1. ordered InSb0.125As0.875 (F-43m, cubic): r2SCAN mass density 5.54 g/cc, energy above the convex hull of competing phases 13 meV per atom, cohesive energy (E_coh) 2.97 eV/atom, DOS at EF 0.00 per eV per atom
2. Zn3Ag2 (C2/m, monoclinic): r²SCAN+rVV10 mass density 9.14 g/cc, energy above the convex hull of competing phases 26 meV per atom, cohesive energy (E_coh) 2.31 eV/atom, DOS at EF 0.21 per eV per atom
3. Ir3NdB2 (P6/mmm, hexagonal): r2SCAN mass density 15.00 g/cc, energy above the convex hull of competing phases 31 meV per atom, DOS at EF 0.36 per eV per atom
4. Ge2Te3 (P-1, triclinic): r²SCAN+rVV10 mass density 5.05 g/cc, energy above the convex hull of competing phases 42 meV per atom, cohesive energy (E_coh) 3.14 eV/atom
5. TlMgSbO4·6H2O (Pmn21, orthorhombic): r²SCAN+rVV10 mass density 3.45 g/cc, energy above the convex hull of competing phases 51 meV per atom, cohesive energy (E_coh) 3.80 eV/atom
6. InNi2Y2 (P4/mbm, tetragonal): r2SCAN mass density 6.85 g/cc, energy above the convex hull of competing phases 34 meV per atom, cohesive energy (E_coh) 4.49 eV/atom, DOS at EF 0.62 per eV per atom
7. ordered Hf0.75Ti0.25O2 (P-1, triclinic): r2SCAN mass density 8.84 g/cc, energy above the convex hull of competing phases 27 meV per atom, cohesive energy (E_coh) 7.53 eV/atom
8. ErBiO3 (R3c): r2SCAN mass density 9.09 g/cc, energy above the convex hull of competing phases 43 meV per atom
9. Zn2SnGeAs4 (I-4): r2SCAN mass density 5.40 g/cc, energy above the convex hull of competing phases 6 meV per atom, cohesive energy (E_coh) 2.93 eV/atom
10. copper zinc silicon selenide (Pmn21, orthorhombic): r2SCAN mass density 5.27 g/cc, energy above the convex hull of competing phases 4 meV per atom, cohesive energy (E_coh) 3.49 eV/atom; vs experiment: density 5.22 g/cm³ (orthorhombic, experimental density)
11. Ir3Zr2Hf (Immm, orthorhombic): r2SCAN mass density 14.34 g/cc, energy above the convex hull of competing phases 0 meV per atom, cohesive energy (E_coh) 7.53 eV/atom, DOS at EF 0.30 per eV per atom
12. In3Tl (Pm-3m, cubic): r2SCAN mass density 8.34 g/cc, energy above the convex hull of competing phases 39 meV per atom, cohesive energy (E_coh) 2.30 eV/atom, DOS at EF 0.44 per eV per atom